Crystal  Symmetry  Theory  Result
magnesium titanium boride (MgTiB₄)  P6/mmm  DFT-r2SCAN  density 3.53 g/cm3; decomposition energy ΔEd (compound minus competing phases) 5 meV/atom; E_coh per atom 5.84 eV per atom; DOS at the Fermi level 0.13 per eV per atom
ordered Cs₂Te₁.₅S₁.₅  P2₁  r2SCAN+rVV10  density 4.43 g/cm3; decomposition energy ΔEd (compound minus competing phases) 11 meV/atom; E_coh per atom 2.99 eV per atom